formula & space group & functional & spectral width of the hyperbolic regime [eV] & average interband dielectric loss factor ε″ over the 800–2500 nm band \\
\hline
Y$_{5}$Bi$_{4}$Te & Immm & r2SCAN+rVV10 & 0.00 & 4.0 \\
Sc$_{3}$Ni$_{4}$Zn & R$\bar{3}$m & r²SCAN & 0.00 & 22 \\
Ca$_{6}$Ag$_{5}$Sn & Immm & r²SCAN & 0.00 & 30 \\
Ba$_{4}$Pt$_{2}$Ga$_{3}$ & C2/m & r²SCAN & 0.00 & 32 \\
BaRhGe & P4/nmm & r2SCAN+rVV10 & 0.00 & 21 \\
Mg$_{3}$RhCu$_{2}$ & P4/mmm & r²SCAN & 0.00 & 42 \\
AgZn$_{4}$Al$_{2}$ & R$\bar{3}$m & r²SCAN & 0.00 & 85 \\
Ba$_{2}$MgIn$_{6}$ & P$\bar{3}$m1 & r²SCAN & 0.00 & 48 \\